| formula | case | method | remark | molecular adsorption energy (negative if bound) [eV] |
|---|---|---|---|---|
| bare (0001) face of ruthenium | HfCl4 adsorbed on a full inhibitor layer of CF3COOH (bound by CF3COOH → C2O2F3* + ½ H2; 6.3 per nm²), in-plane cell area 1.57 nm² | r2SCAN+rVV10 | not checked against measurements | -0.35 |
| amorphous Si3N4 with 4.3 NH2 and 4.3 NH per nm² | tricarbonyl(trimethylenemethane)ruthenium adsorbed on a full inhibitor layer of acetic acid (bound by AcOH + NH2* → C2H3O2* + NH3; 4.3 per nm²), less one molecule per cell,, 1.16 nm² cell | rev-vdW-DF2//r2SCAN+rVV10 | not checked against measurements; one patch of a glass that a learned potential made; the slab has a lower form | -0.54 |